clean Si0.75Ge0.25(001)-(2×1), coherently strained to the Si lattice constant (−1.0%), reaction Si2H6(g) → Si2H5* + H* (dissociative adsorption) at the two atoms of one dimer (bare Ge and bare Ge), cell cross-section 2.36 nm² parallel to the surface
functional: r2SCAN+rVV10
remark: one random arrangement of the alloy
transition-state interatomic distance of the Si–Ge bond made in the reaction: 2.81 angstrom
transition-state interatomic distance of the H–Ge bond made in the reaction: 1.69 angstrom
d(Si–H) at the TS (bond cleaved): 1.73 angstrom
lower bound on the imaginary frequency of the transition state: 206 cm^-1

clean Si0.5Ge0.5(001)-(2×1), coherently strained to the Si lattice constant (−2.0%), reaction SiH2Cl2(g) → SiHCl2* + H* (dissociative adsorption) at the two atoms of one dimer (bare Ge and bare Ge), cell cross-section 2.36 nm² parallel to the surface
functional: r2SCAN+rVV10
remark: one random arrangement of the alloy
transition-state interatomic distance of the Si–Ge bond made in the reaction: 2.65 angstrom
transition-state interatomic distance of the H–Ge bond made in the reaction: 1.69 angstrom
d(Si–H) at the TS (bond cleaved): 1.71 angstrom
lower bound on the imaginary frequency of the transition state: 121 cm^-1

H-passivated Ge(111), reaction SiH2Cl2(g) + H* → SiH2Cl* + HCl(g) (exchange with a surface group; the two bonds swap partners) at a surface Ge atom, cell cross-section 1.25 nm² parallel to the surface
functional: r2SCAN+rVV10
transition-state interatomic distance of the Si–Ge bond made in the reaction: 2.70 angstrom
transition-state interatomic distance of the Cl–H bond made in the reaction: 1.84 angstrom
d(Si–Cl) at the TS (bond cleaved): 2.72 angstrom
d(Ge–H) at the TS (bond cleaved): 1.82 angstrom
lower bound on the imaginary frequency of the transition state: 537 cm^-1

clean Ge(001)-2×1, reaction Si2H6(g) → Si2H5* + H* (dissociative adsorption; Si2H5 goes to the Ge atom and H to the Ga atom) at the two atoms of one dimer (bare Ge and bare Ga), 2.56 nm² cell
functional: r2SCAN+rVV10
transition-state interatomic distance of the Si–Ge bond made in the reaction: 2.79 angstrom
transition-state interatomic distance of the H–Ga bond made in the reaction: 1.71 angstrom
d(Si–H) at the TS (bond cleaved): 1.69 angstrom
lower bound on the imaginary frequency of the transition state: 195 cm^-1